Calculated properties

According to r2SCAN, Zn at the In position in cubic iron indium nitride (Fe7InN2) in Fm-3m, #225 (1/4 substitution) (remark: doubtful) has a total magnetization of the cell of 70.6 μ_B.
At the PBEsol level, Cl at the S position in orthorhombic MoSSe3W in Pmm2, #25 (1/8 substitution) (remark: doubtful) shows a total magnetization of the cell of 0.000 μ_B and a max. atomic spin moment m_s of 0.000 μ_B.
At the PBEsol level, a neutral N-site vacancy (site 8 of 8) in monoclinic indium gallium aluminum nitride (In2GaAl5N8) in Cm, #8 (32 atoms per supercell) (remark: doubtful: the moment doesn't fit the electron count, so bands are partly filled on this k-mesh) shows a total magnetization of the cell of 0.555 μ_B and a max. atomic spin moment m_s of 0.044 μ_B.
According to r2SCAN, a neutral N-site vacancy (site 8 of 8) in monoclinic indium gallium aluminum nitride (In3Ga3Al2N8) in Pm, #6 (32 atoms per supercell) (remark: doubtful) has a total magnetization of the cell of 0.250 μ_B and a max. atomic spin moment m_s of 0.019 μ_B.
At the MS1 level, Ge at the As position (site 1 of 2) in tetragonal barium silver arsenide (Ba8AgAs5) in I-4, #82 (20% Ge doping) shows a total magnetization of the cell of 1 μ_B.
At the r2SCAN+D3(BJ)-ATM level, a neutral V vacancy (6-fold site) in MgV4O10 in P-1 (30-atom cell) shows a total magnetization of the cell of 1 μ_B and a max. atomic spin moment m_s of 0.490 μ_B.
At the TASK level, Co at a substitutional site in lonsdaleite elemental silicon (1/36 substitution) (remark: doubtful) shows a total magnetization of the cell of 1 μ_B and a max. atomic spin moment m_s of 0.997 μ_B.
According to optB86b-vdW, As substituting for Te in Rb2KTeH in P4/mmm (1 in 8) has a total magnetization of the cell of 1 μ_B.
At the sX-LDA level, O substituting for F in CaF2 in Fm-3m (12.5% O) shows a total magnetization of the cell of 1 μ_B and a max. atomic spin moment m_s of 0.947 μ_B.
According to optB86b-vdW, a neutral Sn-site vacancy in orthorhombic GeSi6Sn in Pmm2, #25 (32 atoms per supercell) (remark: doubtful) has a total magnetization of the cell of 0.002 μ_B.
At the PBEsol level, neutral interstitial Ne in trigonal BaO6OsTe in P312, #149 (27 atoms per supercell) shows a total magnetization of the cell of 5.999 μ_B and a max. atomic spin moment m_s of 1.511 μ_B.
According to PBEsol, Co at the Ni position in α-K3NiO2 (1/4 substitution) has a total magnetization of the cell of 5 μ_B and a max. atomic spin moment m_s of 1.659 μ_B.
At the rVV10 level, a neutral B-site vacancy in rhombohedral AlBNP in R3m, #160 (64 atoms per supercell) (remark: doubtful: the moment doesn't fit the electron count, so bands are partly filled on this k-mesh) shows a total magnetization of the cell of 0.556 μ_B and a max. atomic spin moment m_s of 0.059 μ_B.
According to LDA, As at the O position in cubic zinc monoxide in F-43m, #216 (1/16 substitution) has a total magnetization of the cell of 0.994 μ_B and a max. atomic spin moment m_s of 0.193 μ_B.
According to HSE06, a neutral Sc-site vacancy (site 1 of 4) in monoclinic yttrium scandium indium nitride (Y3Sc4InN8) in Cm, #8 (32 atoms per supercell) (remark: doubtful) has a total magnetization of the cell of 3 μ_B.
According to PBEsol, As substituting for Se in a sheet of BiSeBr (1 in 12) has a total magnetization of the cell of 1 μ_B and a max. atomic spin moment m_s of 0.242 μ_B.